## surface-hydroxylated m-ZrO2(-111) (4.5 OH_br/nm²), C atom (bonded to 2 H, C and Al; C-C 1.54 Å, C-Al 1.98 Å) of intact adsorbed AlEt3, adsorbed at a surface density of 0.75 × 10¹⁴ per cm²
PBEsol ΔSCF on r2SCAN+rVV10 geometries results
remark: its lab check passed, but had no case like this; a bond of the surface opens
C 1s BE (vs. E_vac of the adsorbate-free surface, one-point calibration to experiment): 287.75 eV

## hydroxylated α-Al2O3(0001) surface with 15.3 bridging OH groups per nm², C atom (in C6H14AlO2; bonded to H, O and 2 C; one of 2 alike) of the adsorbed product of the step O-H* + Al(OiPr)3 → O-Al(OiPr)2* + iPrOH, adsorbed at a surface density of 0.73 × 10¹⁴ per cm²
PBEsol ΔSCF on r2SCAN+rVV10 geometries results
remark: its lab check passed, but had no case like this; the product may have lower forms
C 1s BE (vs. E_vac of the adsorbate-free surface, one-point calibration to experiment): 290.24 eV

## bare TiN (100) substrate, C atom (bonded to 2 H, N and C) of intact adsorbed HNEtMe, adsorbed at a surface density of 0.86 × 10¹⁴ per cm²
r2SCAN ΔSCF on r2SCAN+rVV10 geometries results
remark: its lab check passed, but had no case like this; the hole is probably overscreened in this small cell
BE(C 1s) relative to the Fermi edge with single-line experimental calibration: 287.33 eV

## bare (101) surface of anatase TiO2, C atom (bonded to 2 C and F; one of 2 alike) of intact adsorbed hexafluorobutadiene, adsorbed at a surface density of 0.86 × 10¹⁴ per cm²
HSE06 ΔSCF on r2SCAN+rVV10 geometries results
remark: its lab check passed, but had no case like this; at best metastable, as a reacted form is lower
C 1s BE (vs. E_vac of the adsorbate-free surface, one-point calibration to experiment): 293.72 eV

## bare Ge(100), with buckled dimers (p(2×2)), C atom (in C6H18HfN3; bonded to 3 H and N; C-N 1.45 Å; one of 2 alike) of the adsorbed product of the step Hf(NMe2)3* → Hf(NMe2)2* + NMe2* (earlier: Hf(NMe2)4 dissociates at its bond to NMe2), coverage 0.78 per nm²
PBEsol ΔSCF on r2SCAN+rVV10 geometries results
remark: its lab check passed, but had no case like this; the product may have lower forms
C 1s BE (vs. E_vac of the adsorbate-free surface, one-point calibration to experiment): 290.39 eV

## bare GaN (10-10) substrate, C atom (bonded to H, N and 2 C; one of 2 alike) of intact adsorbed SiH3(NiPr2), adsorbed at a surface density of 1.01 × 10¹⁴ per cm²
HSE06 ΔSCF on r2SCAN+rVV10 geometries results
remark: its lab check passed, but had no case like this; at best metastable, as a reacted form is lower
C 1s BE (vs. E_vac of the adsorbate-free surface, one-point calibration to experiment): 291.37 eV

## bare monoclinic HfO2(001), C atom (in C2H5; bonded to 2 H and C, and to Hf of the surface) of reacted AlEt3 (split into C4H10Al (on Hf and O) and C2H5 (on Hf)), coverage 0.95 per nm²
PBEsol ΔSCF on r2SCAN+rVV10 geometries results
remark: its lab check passed, but had no case like this; the surface is metastable, as it has a lower form; other products may be lower
C 1s BE (vs. E_vac of the adsorbate-free surface, one-point calibration to experiment): 288.59 eV

## AlN(0001), with three F for every four top Al atoms, C atom (bonded to 3 H and C) of intact adsorbed EtOH, coverage 1.00 per nm²
PBEsol ΔSCF on r2SCAN+rVV10 geometries results
remark: its lab check passed, but had no case like this; the slab has an unscreened polarization field; the slab's own field lowers the top's lines by roughly 0.55 eV against the substrate's; a bond of the surface opens
C 1s BE (vs. E_vac of the adsorbate-free surface, one-point calibration to experiment): 290.70 eV

## α-cristobalite SiO2(101) surface with 4.9 single silanol groups per nm², C atom (in C3H9O4Si; bonded to 3 H and O) of the adsorbed product of the step O-SiHMe(OEt)* + O3 → O-SiH(OEt)(OOOMe)* (earlier: SiHMe(OEt)2 binds at O-H and loses OEt as EtOH), adsorbed at a surface density of 0.61 × 10¹⁴ per cm²
r2SCAN ΔSCF on r2SCAN+rVV10 geometries results
remark: its lab check passed, but had no case like this; the product may have lower forms
C 1s BE (vs. E_vac of the adsorbate-free surface, one-point calibration to experiment): 291.90 eV

## bare (111)-oriented rhodium surface, C atom (bonded to 3 H and Pt; one of 2 alike) of intact adsorbed Pt(MeCp)Me3, adsorbed at a surface density of 1.01 × 10¹⁴ per cm²
RPBE ΔSCF on r2SCAN+rVV10 geometries results
remark: its lab check passed, but had no case like this; partly dissociated, with a bond stretched by over 18%
BE(C 1s) relative to the Fermi edge with single-line experimental calibration: 283.23 eV

## bare (0001)-oriented cobalt surface, C atom (bonded to 3 H and C; one of 3 alike) of intact adsorbed NEt3, adsorbed at a surface density of 1.19 × 10¹⁴ per cm²
PBEsol ΔSCF on r2SCAN+rVV10 geometries results
remark: its lab check passed, but had no case like this; the hole is probably overscreened in this small cell
BE(C 1s) relative to the Fermi edge with single-line experimental calibration: 284.65 eV

## bare (111)-oriented iridium surface, C atom (in C2H6N; bonded to 3 H and N; one of 2 alike) of the adsorbed product of the step Ti(NMe2)4 → Ti(NMe2)3* + NMe2*, adsorbed at a surface density of 0.98 × 10¹⁴ per cm²
PBEsol ΔSCF on r2SCAN+rVV10 geometries results
remark: its lab check passed, but had no case like this; the product may have lower forms
BE(C 1s) relative to the Fermi edge with single-line experimental calibration: 285.04 eV